MoP₂Pd (space group P6₃/mmc), neutral phosphorus self-interstitial, 32 atoms per supercell, pure elements as reference by r²SCAN → formation energy 2.81 eV
AlIn₃S₄ (space group Pm) by PET-MAD-S 1.6 (machine-learned potential) (remark: doubtful: it relaxed to a cell whose proportions differ from the given one's by over 8%) → transverse speed of sound in a polycrystal 1.928 km/s, elastic Debye temperature 219.0 K
InAl5As5Sb (space group Cm) by TASK → calculated widest gap near the Fermi level 2.126 eV, calculated gap between filled and empty levels 2.126 eV
Bi₂La₆Zn (space group P-62m), (10-10) surface plane, slab thickness = 7.5 Å by PET-OMat-S (machine-learned potential) → surface energy 0.66 J/m2
AsBaCdF (space group P4/nmm), (100) surface plane, slab thickness = 8.8 Å by DFT-LDA → electron affinity 2.88 eV
GePd₃ (space group I4/mcm), lithium at the palladium position (13-fold site), 1/24 substitution by HSE → density of states within about 0.4 eV of the Fermi level 0.208 states/eV per atom
AlScZr (space group I4mm) by GGA-PBEsol → elastic Debye temperature 393.2 K
Mo₃N₆W₂Zr (space group P312) by MACE-MPA-0 (machine-learned potential) → formation energy -0.45 eV/atom
F₂H₃K₅ (space group C2/m) by GGA-PBEsol → calculated smallest direct gap 3.946 eV
AlInPSb (space group R3m), neutral phosphorus vacancy (next to 3 Al and 1 In), periodic cell with 32 atoms by r2SCANh (remark: doubtful) → net spin moment of the cell 0.500 μB, largest spin moment on one atom 0.180 μB
IrSbTe (space group P213), (001) surface, 6.4 Å film by vdW-DF-cx → electron affinity 4.51 eV
CuMn2Sn2 (space group P2/c), Bi substituting for Sn (6-fold site), 1 in 12 by r²SCAN → substitution energy 0.51 eV
NiCr2S4 (space group I41/amd), Cd substituting for Ni, 1 in 4 by GGA-PBEsol (remark: doubtful) → lattice constant a 6.837 Å, lattice constant c 9.689 Å, mean distance from the doped site to its 4 nearest neighbours 2.415 Å, change in volume per atom 4.252 %
IrLa₃Ni₂Sn₃ (space group P-62m), (10-10) surface plane, slab thickness = 19.2 Å by r2SCAN+rVV10 → density of states within about 0.2 eV of the Fermi level 0.438 states/eV per atom
CuPSe (space group Pnma), (001) surface, 10.7 Å film by r2SCAN+SOC (remark: doubtful: it includes the strain energy of another functional's geometry) → surface energy 1.09 J/m2
Ba₂Ge₃O₁₄SiZn₄ (space group Pm) by r²SCAN → mean distance from Si to its 4 nearest neighbours 1.637 Å, mean distance from Ge to its 4 nearest neighbours 1.761 Å
A15 PdV₃, cobalt at the vanadium position, 1/24 substitution by r²SCAN → density of states within about 0.4 eV of the Fermi level 1.241 states/eV per atom
BiO₆ScSr₂ (space group R-3) by HSE → volume 13.7 Å³/atom
AlC₄TiV₂ (space group P-1), neutral aluminum vacancy, 32 atoms per supercell, pure elements as reference by r²SCAN → formation energy 4.21 eV
Sn₂SrZn₂ (space group P2₁/m), (100) surface plane, slab thickness = 18.7 Å by HSEsol → density of states within about 0.2 eV of the Fermi level 0.186 states/eV per atom
BiBrCaSeTe (space group C2/m) by HSE → calculated band gap 2.17 eV
Al₄BaO₇ (space group C2/c) by HSE → calculated widest gap near the Fermi level 5.428 eV, calculated gap between filled and empty levels 5.428 eV
2H-NbSe₂, molybdenum at the niobium position, 1/8 substitution by r2SCAN+rVV10 → density of states within about 0.4 eV of the Fermi level 0.633 states/eV per atom
Mn₃PtS₈ (space group R-3m), nanosheet, 1 monolayer by r2SCAN+rVV10 → electron affinity 5.40 eV